We ran r2SCAN+rVV10 on bulk w-Al$_{0.86}$B$_{0.14}$N (ordered alloy with zigzag chains of the rarer cation, stress-free) (remark: not checked against measurements) and found that its edge a of its 28-atom cell is 8.015 Å, its edge b of its 28-atom cell is 8.035 Å and its edge c of its 28-atom cell is 4.827 Å. We ran B3LYP-D4/C-PCM on the intermediate in the aqueous oxidation of the Si-H bond of Si(OSiH3)2(SiH3)-H (a cluster model of silicon's native oxide) by peracetic acid with HF (3 further explicit waters, etchant at 1 mol/L, its parts already together, multistep oxidation; at this point: adduct) and found that its Si–H(leaving group) distance is 1.491 Å. We ran RPBE//r2SCAN+rVV10 on the reaction O-H* + O-Mn(C5H5)* → (O)2Mn* + CpH (later ligand exchange; following O-H* + MnCp2 → O-Mn(C5H5)* + CpH; the grafted Mn is bonded to one O and one OH of the surface) on amorphous SiO$_2$ with an areal OH density of 4.1 groups/nm² (1.45 nm² supercell) (remark: not checked against measurements; one patch of a glass that a learned potential made) and found that its reaction energy including product desorption is 0.29 eV, its energy change of reaction up to the adsorbed products is 0.05 eV and its E$_{des}$ (product) is 0.23 eV. We ran HSE06 on r2SCAN geometries on an O atom (bonded to 2 In, 1 Ga and 1 Zn; 3.99 Å from the defect) at interstitial H (charge -1; as a hydroxyl; nearest metals Zn at 2.2 Å, In at 2.4 Å, In at 2.6 Å, Zn at 2.7 Å and Zn at 2.8 Å) in amorphous In-Ga-Zn-O (In:Ga:Zn = 2:1:3) (remark: such values missed their lab check; a learned potential made the glass; it may ionize in a larger cell; metals trap two of the electrons, and in HSE06 such forms are almost never as stable as charge +1) and found that its ¹⁷O quadrupolar coupling constant C_Q is 2.63 MHz. When an ordered alloy with carbon at a site fraction x = 1/8 on the nitrogen sublattice of titanium nitride (Fm-3m, no. 225) (neutral Ti8N7C cell of symmetry Fm-3m, in tension along [100], other stresses relaxed) is calculated with DFT-r2SCAN, the transverse strain perpendicular to the loading direction and to [010] at 15% tensile strain is -2.2 %, the transverse strain perpendicular to the loading direction and to [010] at 17.5% tensile strain is -2.5 % and the transverse strain perpendicular to the loading direction and to [010] at 20% tensile strain is -2.8 %. We ran DFT-HSE06 on the $\mathrm{N_{O}}$–$\mathrm{La_{Hf}}$ center in ordered Hf$_{0.5}$Zr$_{0.5}$O$_2$ (Pc, no. 7) (ordered alloy, lowest-energy configuration for each charge state) (remark: not checked against measurements) and found that its CTL (+2/0) referenced to the valence band edge, cell volume changed hydrostatically by -1.5% is 1.919 eV, its CTL (+2/0) referenced to the valence band edge, cell volume changed hydrostatically by +1.5% is 1.979 eV, its thermodynamic transition level ε(+2/0) relative to the valence band maximum under -2% biaxial strain in the (001) plane is 1.783 eV, its thermodynamic transition level ε(+2/0) relative to the valence band maximum under +2% biaxial strain in the (001) plane is 2.162 eV, its defect level E(+2/0) − E$_v$, uniaxially stressed along [100] to -1% strain is 1.910 eV and its defect level E(+2/0) − E$_v$, uniaxially stressed along [100] to +1% strain is 1.984 eV. When free-standing single layer of 1T-HfSe$_2$ with one adsorbed indium atom is calculated with rev-vdW-DF2 (remark: a shallow level, mostly set by the cell's size; depends on the cell's size; such values missed their lab check), the transition level ε(0/+1) measured from the VBM is 0.37 eV, the transition level ε(0/+1) measured down from the CBM is 0.20 eV and the defect level ε(+1/0) with respect to the vacuum level is -5.32 eV. We ran DFT-r2SCAN on Si-substituted Hf$_{0.75}$Zr$_{0.25}$O$_2$ with the tetragonal P42/nmc structure and an Si cation fraction of 6.25% (unstressed, disorder represented by a single Hf$_{23}$Zr$_7$Si$_2$O$_{64}$ quasirandom cell) (remark: not checked against measurements; the tetragonal cell is distorted, and is tetragonal only on average) and found that its smallest pseudocubic lattice constant is 5.047 Å, its median of the three pseudocubic lattice parameters is 5.057 Å and its largest pseudocubic lattice parameter is 5.219 Å. When V_O with added S near the a-La$_2$O$_3$/a-SiO$_2$ interface (a-La$_2$O$_3$ side of interface 1, d = 0.5 Å) is calculated with DFT-HSE06 (remark: one site in one model), the net spin moment of the cell at charge 0 is 0.00 μB, the shortest bond length of the S atom, to Si, charge state 0 is 2.069 Å and the IAO partial charge on S (charge state 0) is -0.51 e. When the homogeneous gas-phase protolytic reaction between HfI$_4$ and HBr producing HfBrI$_3$ and HI is calculated with CCSD(T)//ωB97X-D3(BJ) (remark: the same calculation in ωB97M-V missed its lab check on transition metals' reaction enthalpies), the 298 K reaction enthalpy is -11.3 kJ/mol. We ran RPBE//rev-vdW-DF2 on atomic I adsorbed on Si-terminated C54-TiSi2(111) precovered with 5.9 I per nm² (supercell area of 1.36 nm²) (remark: the same calculation in rev-vdW-DF2 missed its lab check on clean surfaces; the surface itself rearranges; the layer has a lower arrangement that the search missed) and found that its surface binding energy of the adsorbate, E$_b$ (negative if bound) is -1.09 eV and its adsorption energy penalty vs. the clean surface (positive = weaker binding) is 0.88 eV. We ran DFT-r2SCAN on hydrogen interstitial (H_i) in a-In-Sn-Zn-O with In:Sn:Zn = 1:1:1 (defect charge +1, hydroxyl bridging Sn and In via its O, with bonds of 2.10 and 2.24 Å respectively, H to next O 1.95 Å) (remark: a learned potential made the glass; this method's wavenumbers just missed their lab check) and found that its O-H stretching mode frequency (harmonic) is 3375 cm^-1, its bond length d(O-H) is 0.986 Å and its q$_{Bader}$(H) is 0.62 e. When titanium atoms randomly occupying tungsten lattice sites in cubic tungsten (Im-3m, no. 229) (N$_{defects}$/N$_{sites}$ = 12.0/100) is calculated with DFT-PBEsol, the r.m.s. atomic displacement √⟨u²⟩ relative to the lattice sites is 0.02 Å and the ε$_{max}$, largest principal strain against the volume-matched perfect crystal, in any cell, ±2 pp is 0.1 %. When one Pb atom adsorbed on Si(111) with each topmost Si atom capped by a single H is calculated with rev-vdW-DF2 (remark: the same calculation in r2SCAN+rVV10 missed its lab check on barriers; it has partly or wholly broken a bond of the surface; assumes that the spin changes freely along the path), the activation energy for adatom hopping along the easiest direction is 0.695 eV. We ran RPBE on r2SCAN geometries on the $\mathrm{La_{Ta}}$ defect in hexagonal tantalum disilicide (P6$_2$22, no. 180) (element-rich limits at μ$_i$ = μ$_i$(pure element) or where a vacancy formation energy reaches zero, other compounds neglected) (remark: not checked against measurements) and found that its solution energy of La under Ta-rich conditions, relative to bulk La is 3.78 eV and its solution energy of La under Si-rich conditions, relative to bulk La is 2.45 eV. We ran DFT-HSE06 on interstitial H near the SiO$_2$/Si(001) interface (0.5 Å into Si from interface 1, 2 Si bonds at q = +1, 1 Si bonds at q = -1) (remark: one site in one model; its depth differs with its charge; this method missed its lab check) and found that its energy of the +1/0 charge transition level above the valence-band maximum of silicon is 0.79 eV, its energy from the +1/0 defect level up to the conduction band minimum of silicon is 0.33 eV, its +1/0 trap level above the valence band edge of amorphous SiO$_2$ is 4.39 eV, its thermodynamic transition level (+1/0), energy below the conduction band minimum of amorphous SiO$_2$ is 3.08 eV, its energy of the 0/-1 charge transition level above the valence-band maximum of silicon is 0.84 eV and its energy from the 0/-1 defect level up to the conduction band minimum of silicon is 0.28 eV. We ran r2SCAN with semicore states on an In atom (bonded to 6 O at 2.12 to 2.40 Å) in a-InZnO (In:Zn = 2:1) (quenched sample no. 4, free of defects) (remark: such values missed their lab check, which had only other elements; a learned potential made the glass) and found that its ¹¹⁵In quadrupolar coupling constant C_Q is -245 MHz. When one impact of a neutral 25 eV Ar atom on bare amorphous Al$_2$O$_3$ (normally incident, offset 0.1 Å from the centre of the widest interatomic gap at the top, straight-line path 0.60 Å from the O 1.6 Å below the top and 1.78 Å from the Al 1.7 Å below the top, T$_s$ = 0 K, depth positive into the host from its highest atom, negative above) is calculated with r2SCAN molecular dynamics (remark: the total energy wasn't well conserved; one trajectory, not a mean; a learned potential made the glass), the lattice kinetic energy of the slab at time 264 fs is 8.52 eV. We ran RPBE//rev-vdW-DF2 on the dissociation of adsorbed AlH(CH$_3$)$_2$ into adsorbed AlH(CH$_3$) and CH$_3$ on the Al/Rh-terminated RhAl(110) surface bearing 3.0 PF$_3$ per nm² (supercell area of 1.01 nm²) (remark: this method puts whole depositions too far uphill; a bond is so stretched that an adsorbate may be little more than its pieces) and found that its reaction energy for separately adsorbed reactants and products is -0.35 eV. We ran r2SCAN with semicore states on an O atom (bonded to 1 In and 3 Zn at 1.96 to 2.14 Å) in amorphous In-Ga-Zn-O (In:Ga:Zn = 5:1:6) (quenched sample no. 7, free of defects) (remark: such values missed their lab check; a learned potential made the glass) and found that its ¹⁷O quadrupolar coupling constant C_Q is 2.65 MHz. We ran r2SCAN with a full core hole on an O atom (of a hydroxyl; neighbours Zn at 2.00 Å (which has 4 O), In at 2.21 Å (5 O), In at 2.27 Å (6 O); H at 0.971 Å; 0.97 Å from the defect) at interstitial H (charge +1; as a hydroxyl; nearest metals Zn at 2.2 Å, Ga at 2.5 Å, In at 2.6 Å, In at 2.9 Å and In at 2.9 Å) in amorphous In-Ga-Zn oxide (In:Ga:Zn = 3:1:2) (remark: such values missed their lab check; a learned potential made the glass) and found that its ΔE$_{onset}$ (O K-edge XAS, relative to the same atom without the defect) is 2.04 eV and its O K-edge XAS centroid shift vs. the same atom in the defect-free structure is 1.33 eV. When a single interstitial W atom in a-Ta$_3$N$_5$ (averaged over cells with only the lowest-energy site of each counted) is calculated with PBEsol on r2SCAN geometries (remark: not checked against measurements; a learned potential made the glass; charge or spin leaves the guest in some cells; this method may prefer other sites; an electronic state is unsure), the transition level ε(+2/+4) measured from the VBM is 1.04 eV. When the band of the In-O stretch of OH bonded to Al and In (mixed with the bend of OH bonded to Al and In; the higher in wavenumber of 2 such; one mode per cell) at the reacting site before the step O-H* + O-AlMe2* → (O)2AlMe* + CH4 (earlier: AlMe3 monomer binds at O-H and loses Me as CH4) on a-InGaZnO$_4$ with 6.9 surface OH sites per nm² (1.2 nm² surface cell) is calculated with DFT-PBEsol (remark: such values missed their lab check in r2SCAN+rVV10; one small patch, and a learned potential made the glass), the harmonic frequency ω is 396 cm^-1. We ran r2SCAN ΔSCF on r2SCAN+rVV10 geometries on a C atom (bonded to 2 O, and to O of the surface) of intact adsorbed CO2 on aminated monoclinic HfO$_2$(001) slab with 3.8 NH$_2$ and 3.8 OH per nm², both in bridge sites (0.95 nm⁻² coverage) (remark: not checked against measurements; the surface is metastable, as it has a lower form; at best metastable, as a reacted form is lower; less sure, as electrons probably drifted into a level that the hole pulls down) and found that its ΔBE(C 1s) vs. gas-phase CO$_2$ (reference C bonded to 2 O) is -4.04 eV and its final-state contribution to the C 1s core-level shift relative to C bonded to 2 O in gas-phase CO$_2$ is -2.67 eV.